Compound	Symmetry	System	Functional	Remark	Change in the rigid work of separation per H atom (from the pure crystal's) [eV]	Peak traction (in rigid separation, estimated at r2SCAN's peak opening) [GPa]	Relative change in the peak traction (from the pure crystal's, estimated at r2SCAN's peak opening) [%]
iridium (Ir)	Fm3̄m	cleavage through a sheet of interstitial H in the (100) plane, 13.54 H atoms/nm² (1 per primitive in-plane cell), charge-neutral supercell, cleaved between atomic layers 1.92 Å apart	PBEsol on rescaled r2SCAN geometries	not checked against measurements	-1.95	23.8	-52.4